Simulation summary

PBE0-D3(BJ)//ωB97X-D3(BJ) predicts that gaseous HfBr(NMe2)3 (name: bromotris(dimethylamido)hafnium) (remark: not checked against measurements; the ion is at best metastable) has an anion vertical detachment energy of 1.00 eV.
ωB97M-V//ωB97X-D3(BJ) gives gaseous MoBr(CO)2 (name: bromodicarbonylmolybdenum) (remark: not checked against measurements) an anion vertical detachment energy of 2.78 eV.
ωB97M-V//ωB97X-D3(BJ) gives gaseous TeCl(NMe2) (name: chloro(dimethylamido)tellurium) (remark: not checked against measurements; spin-contaminated) an anion vertical detachment energy of 3.05 eV.
PBE0-D3(BJ)//ωB97X-D3(BJ) predicts that gaseous TaO(NH2)3 (name: triamidooxotantalum) (remark: not checked against measurements; the ion is at best metastable) has an anion vertical detachment energy of 0.78 eV.
CCSD(T)//ωB97X-D3(BJ) predicts that gaseous Zr(OMe)2 (name: dimethoxozirconium) (remark: not checked against measurements) has an anion vertical detachment energy of 0.80 eV.
r²SCAN-D4//ωB97X-D3(BJ) gives gaseous ZrBr (name: zirconium monobromide) (remark: not checked against measurements) an anion vertical detachment energy of 0.98 eV.
B2GP-PLYP-D3(BJ)//ωB97X-D3(BJ) gives gaseous BCl2(OtBu) (name: (tert-butoxy)dichloroborane) (remark: not checked against measurements; the ion is at best metastable) an anion vertical detachment energy of 1.29 eV.
r²SCAN-D4//ωB97X-D3(BJ) gives gaseous CH2ClBr (name: bromochloromethane) (remark: not checked against measurements; not a one-electron transition, so may not be a spectrum's first strong band) an anion vertical detachment energy (the anion is in loosely held pieces) of 3.39 eV.
r²SCAN-D4//ωB97X-D3(BJ) predicts that gaseous PtOBr2 (name: dibromooxoplatinum) (remark: not checked against measurements) has an anion vertical detachment energy of 3.61 eV.
CCSD(T)//ωB97X-D3(BJ) predicts that gaseous GaH3(thf) (name: trihydrido(tetrahydrofuran)gallium) (remark: not checked against measurements; the ion is at best metastable) has an anion vertical detachment energy (the anion is in loosely held pieces) of 1.18 eV.
ωB97M-V//ωB97X-D3(BJ) gives gaseous OsBr4 (name: osmium tetrabromide) (remark: not checked against measurements) an anion vertical detachment energy of 4.44 eV.
ωB97M-V//ωB97X-D3(BJ) gives gaseous Ge(OH)(dmamp) (name: (1-dimethylamino-2-methyl-2-propoxo)(hydroxo)germanium) (remark: not checked against measurements; the ion is at best metastable) an anion vertical detachment energy (the anion is rearranged) of 0.54 eV.
PBE0-D3(BJ)//ωB97X-D3(BJ) predicts that gaseous HfF4(NH3) (name: amminetetrafluorohafnium) (remark: not checked against measurements; the ion is at best metastable) has an anion vertical detachment energy (the anion is in loosely held pieces) of 2.44 eV.
ωB97M-V//ωB97X-D3(BJ) predicts that gaseous Rh(acac)(CO) (name: (acetylacetonato)(carbonyl)rhodium) (remark: not checked against measurements; spin-contaminated) has an anion vertical detachment energy of 2.06 eV.
B2GP-PLYP-D3(BJ)//ωB97X-D3(BJ) gives gaseous CHFCl2 (name: dichlorofluoromethane) (remark: not checked against measurements; not a one-electron transition, so may not be a spectrum's first strong band) an anion vertical detachment energy (the anion is in loosely held pieces) of 4.11 eV.
ωB97M-V//ωB97X-D3(BJ) gives gaseous Rh(dmae) (name: (2-dimethylaminoethoxo)rhodium) (remark: not checked against measurements; a ground state's spin is unsure) an anion vertical detachment energy of 0.45 eV.
B2GP-PLYP-D3(BJ)//ωB97X-D3(BJ) gives gaseous RhO2 (name: rhodium dioxide) (remark: not checked against measurements; the double hybrid and the other functionals disagree; spin-contaminated) an anion vertical detachment energy of 3.81 eV.
r²SCAN-D4//ωB97X-D3(BJ) gives gaseous CoF2Cl (name: chlorodifluorocobalt) (remark: not checked against measurements; not a one-electron transition, so may not be a spectrum's first strong band) an anion vertical detachment energy of 3.87 eV.
r²SCAN-D4//ωB97X-D3(BJ) predicts that gaseous Mo(CO)(CNMe) (name: carbonyl(methyl isocyanide)molybdenum) (remark: not checked against measurements) has an anion vertical detachment energy of 1.55 eV.
B2GP-PLYP-D3(BJ)//ωB97X-D3(BJ) gives gaseous ZrF4(NMe3) (name: tetrafluoro(trimethylamine)zirconium) (remark: not checked against measurements; the ion is at best metastable) an anion vertical detachment energy of 0.78 eV.
ωB97M-V//ωB97X-D3(BJ) gives gaseous HN3 (name: hydrazoic acid) (remark: not checked against measurements; the ion is at best metastable) an anion vertical detachment energy of 1.30 eV.
CCSD(T)//ωB97X-D3(BJ) gives gaseous PHBr2 (name: dibromophosphine) (remark: not checked against measurements; spin-contaminated) an anion vertical detachment energy of 3.75 eV.
r²SCAN-D4//ωB97X-D3(BJ) predicts that gaseous Cu(acac)(NCMe) (name: (acetonitrile)(acetylacetonato)copper) (remark: not checked against measurements; the ion is at best metastable) has an anion vertical detachment energy of 1.06 eV.
B2GP-PLYP-D3(BJ)//ωB97X-D3(BJ) predicts that gaseous HfI(NMe2)3 (name: tris(dimethylamido)iodohafnium) (remark: not checked against measurements; probably a little low, as the bonds to iodine come out too short; the ion is at best metastable) has an anion vertical detachment energy of 0.88 eV.
ωB97M-V//ωB97X-D3(BJ) gives gaseous WF2Cl2 (name: dichlorodifluorotungsten) (remark: not checked against measurements; spin-contaminated) an anion vertical detachment energy of 2.96 eV.
B2GP-PLYP-D3(BJ)//ωB97X-D3(BJ) gives gaseous HfEtCl (name: chloro(ethyl)hafnium) (remark: not checked against measurements) an anion vertical detachment energy of 0.89 eV.
r²SCAN-D4//ωB97X-D3(BJ) gives gaseous CF3CF=CHF (name: (Z)-1,2,3,3,3-pentafluoropropene) (remark: not checked against measurements; the ion is twisted about the double bond; the ion is at best metastable) an anion vertical detachment energy of 1.56 eV.
r²SCAN-D4//ωB97X-D3(BJ) gives gaseous MnI(CO)5 (name: pentacarbonyliodomanganese) (remark: not checked against measurements; probably a little low, as the bonds to iodine come out too short) an anion vertical detachment energy of 2.41 eV.
ωB97M-V//ωB97X-D3(BJ) gives gaseous ZnEt2(NCMe) (name: (acetonitrile)diethylzinc) (remark: not checked against measurements; the ion is at best metastable) an anion vertical detachment energy of 1.41 eV.
PBE0-D3(BJ)//ωB97X-D3(BJ) gives gaseous FeF (name: iron monofluoride) (remark: not checked against measurements) an anion vertical detachment energy of 1.35 eV.
CCSD(T)//ωB97X-D3(BJ) gives gaseous CrOCl3 (name: trichlorooxochromium) (remark: not checked against measurements; a large triples correction; spin-contaminated) an anion vertical detachment energy of 4.66 eV.
PBE0-D3(BJ)//ωB97X-D3(BJ) predicts that gaseous SnMe3(CF3) (name: trimethyl(trifluoromethyl)tin) (remark: not checked against measurements; the ion is at best metastable) has an anion vertical detachment energy of 1.55 eV.